DFT results

## C8H24O4P2S (P42/nmc)
r²SCAN+rVV10 shifted to the HSE06 gap results
n(E ⊥ c) at 589 nm: 1.62
real part of the refractive index for E ∥ c at 589 nm: 1.64

## Na2CeN2 (No. 164)
r²SCAN+rVV10 shifted to the HSE06 gap results
n(E ⊥ c) at 589 nm: 2.89
real part of the refractive index for E ∥ c at 589 nm: 2.51

## La2OSe2 (No. 62)
r²SCAN+rVV10 shifted to the HSE06 gap results
n (E ∥ a, λ = 589 nm): 2.52
refractive index nb at 589 nm: 2.65
real part of the refractive index for E ∥ c at 589 nm: 2.71

## Pd2Se3 (No. 59)
r²SCAN+rVV10 shifted to the HSE06 gap results
n (E ∥ a, λ = 589 nm): 4.70
refractive index nb at 589 nm: 4.20
real part of the refractive index for E ∥ c at 589 nm: 4.28

## C15H9F5N2O (No. 2)
r²SCAN+rVV10 shifted to the HSE06 gap results
index of refraction at 589 nm for light polarized 31° from the c-axis: 1.51
refractive index at 589 nm in a direction 29° from the b axis: 1.90
index of refraction at 589 nm along a principal axis tilted 45° from a: 2.91

## BaLaCoO4 (P212121)
r²SCAN+U shifted to the HSE06 gap results
n (E ∥ a, λ = 589 nm): 2.17
refractive index nb at 589 nm: 2.14
real part of the refractive index for E ∥ c at 589 nm: 2.15

## Pb2NpCl8 (No. 12)
r²SCAN+rVV10 shifted to the HSE06 gap results
refractive index nb at 589 nm: 1.95
index of refraction at 589 nm for light polarized 38° from the c-axis: 1.98
index of refraction at 589 nm along a principal axis tilted 20° from a: 2.06

## Li2PrNpO2Se2 (P4mm)
r²SCAN shifted to the HSE06 gap results
n(E ⊥ c) at 589 nm: 2.43
real part of the refractive index for E ∥ c at 589 nm: 2.44